Calculated properties

Q: What does a mean-field microkinetic model on r2SCAN+rVV10//rev-vdW-DF2 (worse than guessing on published processes) give for AB-type thermal ALD of Ru on Ru(0001) (A = Ru(EtCp)2, B = NH$_{3}$) (doses: 10 Pa for 2 s then 100 Pa for 10 s, with 5 s purges) (remark: this model missed its lab check; the model has no sink for the precursor's carbon, so any that stays limits growth; no growth of Ru, with solid C favoured; that may be false, as this functional puts deposition too far uphill)?
A: The net per-cycle Ru growth at 100 °C is 0.00 atoms/nm², the net per-cycle Ru growth at 200 °C is 0.00 atoms/nm², the net per-cycle Ru growth at 300 °C is 0.00 atoms/nm² and the net per-cycle Ru growth at 400 °C is 0.0098 atoms/nm².